DFT results

| Formula | Symmetry | System | Functional | Remark | Result |
|---|---|---|---|---|---|
| alpha-Al2O3 | R-3c | Hf on Al's site next to Y on Al's site, in its lowest form at each charge | HSE06 | the supercell may bias an open shell's anisotropy; not checked against measurements | thermodynamic transition level ε(+1/0) relative to the valence band maximum at a hydrostatic volumetric strain of -1.5% 6.548 eV; thermodynamic transition level ε(+1/0) relative to the valence band maximum at a hydrostatic volumetric strain of +1.5% 6.443 eV; ε(+1/0) − E<sub>VBM</sub> at -2% biaxial (001) strain 6.565 eV; ε(+1/0) − E<sub>VBM</sub> at +2% biaxial (001) strain 6.191 eV; defect level E(+1/0) − E<sub>v</sub> in the most stable orientation, uniaxially stressed along [100] to -1% strain 6.506 eV; defect level E(+1/0) − E<sub>v</sub> in the most stable orientation, uniaxially stressed along [100] to +1% strain 6.441 eV |
| monoclinic HfO<sub>2</sub> | P2<sub>1</sub>/c, #14 | complex formed by an interstitial Cu atom and Al on the Hf site, lowest formation energy configuration for each q | HSE06 | the supercell may bias an open shell's anisotropy; not checked against measurements | thermodynamic transition level ε(+1/0) relative to the valence band maximum at a hydrostatic volumetric strain of -1.5% 2.872 eV; thermodynamic transition level ε(+1/0) relative to the valence band maximum at a hydrostatic volumetric strain of +1.5% 2.861 eV; ε(+1/0) − E<sub>VBM</sub> at -2% biaxial (001) strain 2.882 eV; ε(+1/0) − E<sub>VBM</sub> at +2% biaxial (001) strain 2.964 eV; Fermi level above E<sub>V</sub> at which the stable charge state changes between +1 and 0, at -1% strain under uniaxial stress along [100] 2.869 eV; Fermi level above E<sub>V</sub> at which the stable charge state changes between +1 and 0, at +1% strain under uniaxial stress along [100] 2.864 eV |
| wurtzite GaN | P63mc | Be on Ga's site next to Fe on Ga's site, in its lowest form at each charge | HSE06 | its two charges lie on unlike sites or axes; not checked against measurements | thermodynamic transition level ε(0/-1) relative to the valence band maximum at a hydrostatic volumetric strain of -1.5% 0.622 eV; thermodynamic transition level ε(0/-1) relative to the valence band maximum at a hydrostatic volumetric strain of +1.5% 0.694 eV; ε(0/-1) − E<sub>VBM</sub> at -2% biaxial (001) strain 0.489 eV; ε(0/-1) − E<sub>VBM</sub> at +2% biaxial (001) strain 0.721 eV; defect level E(0/-1) − E<sub>v</sub> in the most stable orientation, uniaxially stressed along [100] to -1% strain 0.604 eV; defect level E(0/-1) − E<sub>v</sub> in the most stable orientation, uniaxially stressed along [100] to +1% strain 0.664 eV |
| HfZrO4 | Pc | Sr on Hf's site next to Ti on Hf's site, an ordered alloy, in its lowest form at each charge | HSE06 | the pair may not be bound; the supercell may bias an open shell's anisotropy; its two charges lie on unlike sites or axes; not checked against measurements | thermodynamic transition level ε(-3/-4) relative to the valence band maximum at a hydrostatic volumetric strain of -1.5% 5.460 eV; thermodynamic transition level ε(-3/-4) relative to the valence band maximum at a hydrostatic volumetric strain of +1.5% 5.280 eV; ε(-3/-4) − E<sub>VBM</sub> at -2% biaxial (001) strain 5.353 eV; Fermi level above E<sub>V</sub> at which the stable charge state changes between -3 and -4, at -1% strain under uniaxial stress along [100] 5.344 eV; Fermi level above E<sub>V</sub> at which the stable charge state changes between -3 and -4, at +1% strain under uniaxial stress along [100] 5.395 eV |